Calculated properties

Within DFT (r2SCAN), MgHf3In4 (Pmna) is found to have an interband ε_2 at 0.5 eV of 61, an interband ε_2 at 0.75 eV of 49, an interband ε_2 at 1 eV of 43, an interband ε_2 at 1.25 eV of 35, an interband ε_2 at 1.5 eV of 29 and an interband ε_2 at 2 eV of 24.
Within DFT (r2SCAN), Y4Zn2GaAl (R-3m) is found to have an interband ε_2 at 0.5 eV of 21, an interband ε_2 at 0.75 eV of 12, an interband ε_2 at 1 eV of 9.3, an interband ε_2 at 1.25 eV of 26, an interband ε_2 at 1.5 eV of 31 and an interband ε_2 at 2 eV of 26.
Ba2Ga (I4/mmm) was studied in r2SCAN+rVV10, where its interband ε_2 at 3 eV equals 5.2 and its interband ε_2 at 5 eV equals 2.6.
BaAg3S3 (P6_3/m) was studied in r2SCAN+rVV10, where its interband ε_2 at 3 eV equals 0.23 and its interband ε_2 at 5 eV equals 8.7.
Within r2SCAN+rVV10, Ba2RhPtN (P4/mmm) is found to have an interband ε_2 at 3 eV of 11 and an interband ε_2 at 5 eV of 5.0.
NiPd2Cu (P4/mmm) was studied in DFT (r2SCAN), where its interband ε_2 at 3 eV equals 11 and its interband ε_2 at 5 eV equals 5.0.
Y3Pd4In7 (C2/m) was studied in DFT (r2SCAN), where its interband ε_2 at 3 eV equals 9.8 and its interband ε_2 at 5 eV equals 6.5.
Cu6In (R-3) was studied in DFT (r2SCAN), where its interband ε_2 at 3 eV equals 7.5 and its interband ε_2 at 5 eV equals 6.7.
Within DFT (r2SCAN), Y3MgRhIr2Zn2 (Amm2) is found to have an interband ε_2 at 0.5 eV of 47, an interband ε_2 at 0.75 eV of 40, an interband ε_2 at 1 eV of 37, an interband ε_2 at 1.25 eV of 40, an interband ε_2 at 1.5 eV of 33 and an interband ε_2 at 2 eV of 20.
CaAu2Ga5 (Immm) was studied in DFT (r2SCAN), where its interband ε_2 at 3 eV equals 15 and its interband ε_2 at 5 eV equals 4.1.
TiNbS4 (P2/m) was studied in r2SCAN+rVV10, where its interband ε_2 at 0.5 eV equals 3.2, its interband ε_2 at 0.75 eV equals 8.3, its interband ε_2 at 1 eV equals 6.9, its interband ε_2 at 1.25 eV equals 7.2, its interband ε_2 at 1.5 eV equals 9.5 and its interband ε_2 at 2 eV equals 9.0.
Y2RhIrSi4 (Amm2) was studied in DFT (r2SCAN), where its interband ε_2 at 3 eV equals 10 and its interband ε_2 at 5 eV equals 7.7.
Sr3Hg2 (P4/mbm) was studied in DFT (r2SCAN), where its interband ε_2 at 3 eV equals 1.5 and its interband ε_2 at 5 eV equals 3.9.
Within DFT (r2SCAN), IrZnB (P21/m) is found to have an interband ε_2 at 3 eV of 11 and an interband ε_2 at 5 eV of 12.
Within DFT (r2SCAN), PdAuGa4 (I4_1/amd) is found to have an interband ε_2 at 0.5 eV of 39, an interband ε_2 at 0.75 eV of 37, an interband ε_2 at 1 eV of 28, an interband ε_2 at 1.25 eV of 17, an interband ε_2 at 1.5 eV of 13 and an interband ε_2 at 2 eV of 12.
Within r2SCAN+rVV10, BaIn2As2 (P6_3/mmc) is found to have an interband ε_2 at 3 eV of 23 and an interband ε_2 at 5 eV of 8.8.